First-principles data

At the r2SCAN+D3(BJ) level, Zr2VS4Se2 (space group P3m1) (at 2 GPa) shows a ΔV/V of -5.215 %.

At the rev-vdW-DF2 level, TiPo (space group P63/mmc) shows a heat of formation of 0.0 eV/atom.

According to HSE12s, LaLi3Al2 (space group P6/mmm) has a theoretical bandgap energy of 0.0 eV.

At the revTPSS level, TiTa2Mo5 (space group I4/mmm) shows a theoretical bandgap energy of 0.0 eV.

According to DFT-r2SCAN, Ni7AuAl4 (space group Pm) has a density of 8.338 g cm⁻³, a mean nearest-neighbor separation of 2.408 Å, an a of 5.042 Å, a b-axis lattice constant of 3.774 Å, a cell parameter along the c axis of 7.493 Å and a lattice angle β of the conventional cell of 91.63 degrees.

According to DFT-PBEsol, Al2SiSe (space group R-3m) has a compression modulus of 83 GPa.

At the SevenNet-l3i5 (machine-learned potential) level, Mo2Co5Rh (space group Amm2) shows a V/N of 12 A^3/atom.

At the DFT-PBEsol level, LaTaO4 (space group I41/a) (at 10 GPa) shows a theoretical direct gap E_g,dir of 4.598 eV.

At the v2-sregTM level, Sr2Lu2O5 (space group P4/mmm) (remark: doubtful) shows a direction-averaged hole mass m_h (harmonic mean) of 1.619 m₀.

At the DFT-r2SCAN level, CsAsO2 (space group P3121) shows a V/N of 23 A^3/atom.

At the DFT-PBEsol level, PrVOSe2 (space group C2/m) (-1.5% biaxial strain in the (001) plane, other dimensions held) shows a mean nearest-neighbor separation of 2.292 Å, a distance from vanadium to the closest atom in its first coordination shell of 1.945 Å and a maximum distance from V to its first-shell neighbors of 2.521 Å.

At the TM level, Co2Pt2Ni (space group Imm2) (-2.25% biaxial strain in the (001) plane) shows a net spin moment of 1.0 μB per atom.